{"formula": "zinc-blende ZnS(110) slab bearing two intact H₂S, one SH and one H for every three surface Zn atoms", "case": "band of the Mo-Cl stretch of Cl bonded to Mo (mixed with the skeletal bend at Mo bonded to Cl, two O and S; one mode per cell) at the reacting site after the step S-H* + MoO2Cl2 → S-MoO2Cl* + HCl, 1.2 nm² per periodic cell", "xc": "PBEsol", "remark": "not checked against measurements; the product may have lower forms", "integrated IR absorption intensity per cell, polarised along the surface normal [km/mol]": 1.7}
{"formula": "bulk solid GaF₃", "sg": "R-3c", "case": "etch reaction GaF3(s) + 3 Htfac(g) → Ga(tfac)3(g) + 3 HF(g) (tfac = trifluoroacetylacetonate)", "xc": "RPBE//r2SCAN+rVV10", "remark": "only r2SCAN+rVV10 has a lab check's verdict", "overall reaction energy per atom removed [eV]": 0.96}
{"formula": "a-HfO₂ with OH coverage of 6.7 nm⁻²", "case": "Si atom (bonded to 4 Br, and to 2 O of the surface) of intact adsorbed SiBr4, adsorption density 0.84 nm⁻²", "xc": "PBEsol ΔSCF on r2SCAN+rVV10 geometries", "remark": "its lab check passed, but had no case like this; one small patch, and a learned potential made the glass; at best metastable, as a reacted form is lower", "binding energy Eb of the silicon 2p3/2 level with respect to the vacuum level of the surface without adsorbates (calibrated to one measured line) [eV]": 107.22}
{"formula": "a-Al₂O₃ with OH coverage of 7.2 nm⁻²", "case": "N atom (bonded to 2 H and C, and to Al of the surface) of intact adsorbed EtNH2, adsorption density 0.90 nm⁻²", "xc": "r2SCAN on r2SCAN+rVV10 geometries", "remark": "one small patch, and a learned potential made the glass; the surface is metastable, as it has a lower form", "atoms-in-molecules (AIM) charge on N in the ground state [e]": -1.30, "Bader charge on N in the core-hole state, including the charge of the hole [e]": -1.27, "increase in the adsorbate's Bader electron population with the core hole (an overestimate of the charge transfer)": 0.11}
{"formula": "a Ge dangling bond (backed by three Ge) near the interface of HfO2 on Ge(001)", "case": "0.6 Å into the Ge from interface 1, the upper (001) face of Ge against HfO2, total charge 0, reaction: Ge-H → H in one of that atom's back bonds", "xc": "r2SCAN", "remark": "one path at one site in one model; the bonds that change differ from those named; the reactants have a lower arrangement; not checked against measurements", "forward reaction barrier [eV]": 0.34, "reaction energy, ΔE [eV]": 0.22}
{"formula": "zinc-blende Si₀.₅Ge₀.₅", "case": "V_Si–Ga_Si pair, an ordered alloy, charge 0, spin 1/2, about C1 symmetry, nucleus: Si with 4 Ge at 2.39 to 2.43 Å, 5.95 Å from the atom with the most spin", "xc": "DD-PBE0 on HSE06 geometries", "remark": "the isotropic part lacks core polarization", "²⁹Si isotropic hyperfine coupling constant [MHz]": -22.3, "anisotropic ²⁹Si hyperfine constant b (A∥ = a + 2b) [MHz]": -5.12}
{"formula": "Mo", "sg": "#229", "case": "ordered alloy with Te substituting for 1 of 16 Mo atoms, charge-neutral Mo₁₅Te cell with Pm-3m symmetry, uniaxial tensile loading along [100], all other stress components relaxed to zero", "xc": "RPBE", "true tensile stress σ at ε = 1% [GPa]": 2.65, "true tensile stress σ at ε = 2.5% [GPa]": 6.30, "true tensile stress σ at ε = 5% [GPa]": 11.6, "true tensile stress σ at ε = 7.5% [GPa]": 16.0, "true tensile stress σ at ε = 10% [GPa]": 18.8, "true tensile stress σ at ε = 12.5% [GPa]": 20.1}
{"formula": "a-In-Ga-O (cation ratio In:Ga = 2:1)", "case": "In atom (neighbours O at 2.08, 2.16, 2.20 and 2.29 Å; H at 1.73 Å; nearest metal In at 3.26 Å; 1.73 Å from the defect) at two interstitial H from a split H2 (charge 0; as one H on metal and a hydroxyl; the metals nearest to either H are In at 1.7 Å, Ga at 2.5 Å, In at 2.7 Å, In at 2.8 Å and In at 3.0 Å)", "xc": "HSE06 ΔSCF on r2SCAN geometries", "remark": "not checked against measurements; a learned potential made the glass", "In 3d binding energy relative to the average for indium in the defect-free film [eV]": -0.10}
{"formula": "zircon-type HfSiO₄", "case": "Ti_Hf–P_Si pair, charge +1, atom: P with 4 O at 1.53 to 1.55 Å, part of the defect", "xc": "r2SCAN", "QTAIM atomic charge of P in the ground state [e]": 3.75}
{"formula": "Y/Cl co-substituted polar orthorhombic ZrO₂, Y at 3.12% of the cation sublattice and Cl at 1.56% of the anion sublattice", "case": "stress-free, Zr₃₁YO₆₃Cl SQS supercell, one configuration", "xc": "r2SCAN+rVV10", "remark": "not checked against measurements", "polycrystalline bulk modulus in the Hill approximation [GPa]": 202, "GH [GPa]": 105}
{"formula": "amorphous SiO2 with 4.1 OH per nm²", "case": "band of the wag of CH2 bonded to C and N (mixed with the umbrella of CH3 bonded to C; 2 modes per cell) at the reacting site before the step O-H* + (O)2Hf(NEtMe)2* → (O)3Hf(NEtMe)* + HNEtMe (earlier: Hf(NEtMe)4 binds at O-H and loses NEtMe as HNEtMe, then the grafted group loses NEtMe as HNEtMe to another O-H), 1.5 nm² cell", "xc": "rev-vdW-DF2", "remark": "not checked against measurements; one small patch, and a learned potential made the glass", "integrated IR absorption intensity per cell, polarised along the surface normal [km/mol]": 0.9}
{"formula": "the reaction Ir(EtCp)(CO)2* → Ir(EtCp)(CO)* + CO* on Ir(111) precovered with 1.9 (EtCp) per nm²", "case": "1.61 nm² cell", "xc": "RPBE//rev-vdW-DF2", "remark": "an adsorbate's ring lies on the surface, and has nearly left its metal; the reactant is unbound in this method, so this means little", "forward barrier Ea,fwd, referenced to the adsorbed reactant [eV]": 0.34}
{"formula": "a-Ga-Zn-O (cation ratio Ga:Zn = 5:1)", "case": "O atom (neighbours Ga at 1.85 Å (which has 4 O), Ga at 1.92 Å (4 O), Ga at 1.97 Å (4 O); 1.42 Å from the defect) at an O vacancy (charge +2; the missing O was bonded to 3 Ga; nearest metals Ga at 2.0 Å, Ga at 2.2 Å, Ga at 2.2 Å, Ga at 3.1 Å and Ga at 3.6 Å)", "xc": "LAK ΔSCF on r2SCAN geometries", "remark": "not checked against measurements; a learned potential made the glass; without the cell's charged background, about 0.2 eV higher per unit of positive charge", "O 1s binding energy relative to the average for oxygen in the defect-free film [eV]": 0.84}
{"formula": "amorphous Hf2Si2O5N2", "case": "one He atom", "xc": "transition-state theory on PBE0-D3(BJ) on r2SCAN+rVV10 geometries", "remark": "not checked against measurements; a learned potential made the glass; uncertain by an order of magnitude or more; a real film may be far more permeable", "log10 of the permeability coefficient in mol/(m·s·Pa) at infinite dilution and 25 °C, median over 5 simulation cells": -27.7, "log10 of the permeability coefficient in mol/(m·s·Pa) at infinite dilution and 200 °C, median over 5 simulation cells": -22.4, "log10 of the permeability coefficient in mol/(m·s·Pa) at infinite dilution and 400 °C, median over 5 simulation cells": -19.7, "log10 of the permeability coefficient in mol/(m·s·Pa) at infinite dilution and 900 °C, median over 5 simulation cells": -17.0}
{"formula": "monoclinic ZrO₂", "sg": "#14", "case": "La_Zr–Hf_Zr pair, charge 0, spin 1/2, about C1 symmetry, nucleus: Zr with 7 O at 2.04 to 2.25 Å, 3.19 Å from the atom with the most spin", "xc": "DD-PBE0 on HSE06 geometries", "remark": "a lower, rearranged state exists; the isotropic part is numerically unsure by about 3 MHz; the isotropic part lacks core polarization", "isotropic ⁹¹Zr HFCC [MHz]": 4.34}
{"formula": "a shorted capacitor of polar (Pca21) ZrO2 (001) between Mo(110) electrodes", "case": "8 cation planes thick, bcc Mo strained to fit the film, abrupt single-domain model, polarization counted from cubic fluorite, with 1/2 F added for each outermost cation at its top interface, polarized toward the top interface", "xc": "PBEsol with a finer k-mesh on r2SCAN+rVV10 geometries", "remark": "the same calculation in HSE06 missed its lab check", "n-type Schottky barrier with polarisation pointing away from the interface [eV]": 1.18, "Schottky barrier for electrons ΦBn (P toward the contact) [eV]": 1.32, "p-type Schottky barrier with polarisation pointing away from the interface [eV]": 2.65, "hole barrier height for polarization directed toward the interface [eV]": 2.51}
{"formula": "amorphous InGaZnO4", "case": "In atom (neighbours O at 2.09, 2.12, 2.13 and 2.24 Å; H at 2.12 Å; nearest metal Ga at 3.27 Å; 2.12 Å from the defect) at an O vacancy holding one H (charge 0; as H on metal; the missing O was bonded to 3 In and 1 Zn; nearest metals Zn at 1.8 Å, In at 1.9 Å, In at 2.3 Å, In at 2.3 Å and Ga at 3.5 Å)", "xc": "HSE06 on r2SCAN geometries", "remark": "a learned potential made the glass; it may ionize in a larger cell; this form is never the stable one in HSE06", "Ns↑ − Ns↓ in the atom's PAW sphere [electrons]": 0.014, "p component of the local spin magnetization in the PAW sphere [electrons]": 0.015, "d-orbital spin population in the atom's PAW sphere [electrons]": 0.004}
{"formula": "adlayer of Cp on Al/Cu-terminated θ-CuAl2(101)", "case": "slab cell with a surface area of 1.88 nm²", "xc": "rev-vdW-DF2", "work function at a coverage of 2.1 per nm² [eV]": 4.15, "average Bader charge per adsorbate at a coverage of 2.1 nm⁻² [e]": -0.64, "work function at a coverage of 3.2 per nm² [eV]": 4.26, "average Bader charge per adsorbate at a coverage of 3.2 nm⁻² [e]": -0.67, "work function at a coverage of 4.3 per nm² [eV]": 4.24, "average Bader charge per adsorbate at a coverage of 4.3 nm⁻² [e]": -0.67}
{"formula": "cubic Sc2O3", "sg": "Ia-3", "case": "vacancy of Sc, on the Sc site with 6 O neighbours at a mean 2.12 Å, net spin 0 μB at charge -1 and 1 μB at charge -2, in a metastable form at charge -2", "xc": "r2SCAN", "remark": "one charge is never the lowest (negative U); such values missed their lab check", "ΔE_rel at q = -2, initial geometry q = -1 [eV]": 3.74}
{"formula": "reaction Ni(tmeda)Cl* + Al(C2H5)3Cl* → Ni(tmeda)(C2H5)Cl* + Al(C2H5)2Cl* on Al-terminated NiAl(100)", "case": "tmeda: tetramethylethylenediamine", "xc": "harmonic transition-state theory on rev-vdW-DF2", "remark": "this method missed its lab check on barriers; a bond is so stretched that an adsorbate may be little more than its pieces; a pose with a barely broken bond is lower; close to its periodic image, so may depend on the cell's size; a much lower path may exist; only an estimate, as no saddle converged; further bonds break past the saddle", "log10 of the reverse rate constant in s⁻¹ at 300 °C, per site at unit coverages": 1.6}
{"formula": "fluorinated bixbyite In₂O₃(111) with 3.4 F/nm²", "case": "reaction In(OH)2* + F* + H2O(g) → In(OH)3* + HF(g) at a top In atom (originally bonded to 3 O and 3 F), 1.78 nm² slab cell", "xc": "ωB97M-V//r2SCAN+rVV10", "remark": "not checked against measurements", "energy change on ligand uptake [eV]": 0.23}
{"formula": "monoclinic Ga₂O₃", "case": "Zn_Ga–Sn_Ga pair, ground-state configuration in each charge state", "xc": "DD-r2SCAN", "remark": "the pair may not be bound; the supercell may bias an open shell's anisotropy; not checked against measurements", "dE_f/dε_∥ ((001) biaxial strain, tension positive, charge state +2, EF = E_VBM) [meV/%]": -213, "dE_f/dε (uniaxial stress ∥ [100], tensile ε > 0, q = +2, EF = E_VBM) [meV/%]": -57}
{"formula": "non-crystalline In–Ga–Zn oxide with [In]:[Ga]:[Zn] = 2:3:1", "case": "O atom (of a hydroxyl; neighbours Ga at 2.03 Å (which has 5 O), Ga at 2.05 Å (6 O), Ga at 2.28 Å (6 O); H at 0.978 Å; 0.98 Å from the defect) at interstitial H (charge +1; as a hydroxyl; nearest metals Ga at 2.4 Å, Ga at 2.5 Å, In at 2.7 Å, Ga at 2.9 Å and Ga at 3.0 Å)", "xc": "HSE06 ΔSCF on r2SCAN geometries", "remark": "a learned potential made the glass; without the cell's charged background, about 0.2 eV higher per unit of positive charge", "O 1s binding energy relative to the average for oxygen in the defect-free film [eV]": 1.30}
{"formula": "diffusion of the interstitial O along the coincidence interface of IrAl(110) with Ta-terminated WC-type TaN(0001)", "case": "matched at 9:16 surface cells, rotated by 5.9°, TaN strained by -0.4% and -4.2%", "xc": "PBEsol", "remark": "the same calculation in r2SCAN missed its lab check; an idealized interface", "ΔE_seg (reference: same defect in bulk IrAl, negative = segregation favored) [eV]": -3.33}
{"formula": "gas-phase protolysis WH2Cp2 + HN(CH3)2 → WH(N(CH3)2)Cp2 + H2", "xc": "ωB97X-D3(BJ)", "W–H bond distance (reacting bond, first reactant) [Å]": 1.70, "Mayer bond order of the reacting W-H bond in the first reactant": 0.90, "Hirshfeld charge q_W in reactant 1 [e]": 0.17, "H–N bond length (reacting bond, second reactant) [Å]": 1.01, "H-N Mayer BO (reacting bond, reactant 2)": 0.98}
{"formula": "nitrogen dangling bond with three Ga neighbours plus an added F atom, near the interface of SiO₂ grown on the polar faces of GaN", "case": "1.1 Å deep in GaN, interface 2, N-face (000-1) GaN/SiO₂", "xc": "r2SCAN", "remark": "one site in one model; the site was built around H, so may be tight; a lower structure may be missing; a nearby site is lower; a lower state of another sort isn't counted; not checked against measurements", "binding energy of F referenced to interstitial F (4.9 Å into GaN), Fermi energy at the VBM of GaN, positive = bound [eV]": 1.96}
{"formula": "a-Ga-Zn-O (cation ratio Ga:Zn = 1:1)", "case": "O atom (of a hydroxyl; neighbours Ga at 1.89 Å (which has 4 O), Zn at 2.01 Å (4 O), Zn at 2.25 Å (4 O); H at 1.011 Å; 1.01 Å from the defect) at interstitial H (charge +1; as a hydroxyl; nearest metals Ga at 2.3 Å, Zn at 2.4 Å, Zn at 2.5 Å, Ga at 2.7 Å and Ga at 2.8 Å), broadening of 1 eV, energy axis shifted so the ZnO peak matches experiment", "xc": "LAK with a full core hole on r2SCAN geometries", "remark": "not checked against measurements; a learned potential made the glass", "maximum cross section σ_max of the sole O K-edge absorption peak [Mb]": 1.57}
{"formula": "(0001)-oriented β-Si₃N₄ with 6.0 NH₂ and 6.0 NH surface species per nm²", "case": "band of the scissor of NH2 bonded to Hf and Si (2 modes per cell) at the reacting site after the step N-H* + N-Hf(NH2)3* → (N)2Hf(NH2)2* + NH3 (earlier: HfCl4 binds at N-H and loses Cl as HCl, then NH3 replaces the grafted group's Cl with NH2, releasing HCl (three times)), 1.5 nm² per periodic cell", "xc": "rev-vdW-DF2", "remark": "not checked against measurements; the product may have lower forms", "integrated IR absorption intensity per cell, polarised along the surface normal [km/mol]": 6.4}
{"formula": "elementary step AlHF* → AlF* + H* at the Al/Ru-terminated (110) surface of RuAl", "xc": "rev-vdW-DF2", "remark": "this method puts whole depositions too far uphill", "reaction energy at infinite separation of the adsorbed species [eV]": 0.06}
{"formula": "6-layer WSe₂ with AbA BcB CaC AbA CaC BcB stacking", "case": "site order: bottom to top, uppercase = anion", "xc": "HSE06-D3(BJ) on r2SCAN+rVV10 geometries", "remark": "not checked against measurements", "electrostatic potential difference (vacuum above minus vacuum below) [mV]": -46.4, "out-of-plane 2D polarization (positive upward) [pC/m]": -0.411}
{"formula": "(10-10) surface of AlN with one NH₂ group bonded to each outermost aluminum and one hydrogen atom to each outermost nitrogen", "case": "band of the N-H stretch of NH bonded to three Al (one mode per cell) at the reacting site after the step N-H* + N-Hf(NH2)3* → (N)2Hf(NH2)2* + NH3 (earlier: HfCl4 binds at N-H and loses Cl as HCl, then NH3 replaces the grafted group's Cl with NH2, releasing HCl (three times)), 0.9 nm² per periodic cell", "xc": "PBEsol", "remark": "the product may have lower forms", "vibrational frequency in the harmonic approximation [cm^-1]": 3269}
{"formula": "Al₃Cu₂", "sg": "#164", "case": "isolated 1.14 nm thick (10-10) slab, 10 atomic layers, Al-terminated on both sides, T = 300 K, transport along [1-210]", "xc": "PBEsol on rescaled r2SCAN geometries", "remark": "not checked against measurements", "ballistic conductance normalised to width [G₀/nm]": 9.01, "specific ballistic conductance Gb/A [×10¹⁵ S/m²]": 0.615, "ballistic conductance per area normalized to the bulk value": 1.06, "σ/σ_bulk (same constant τ)": 0.867}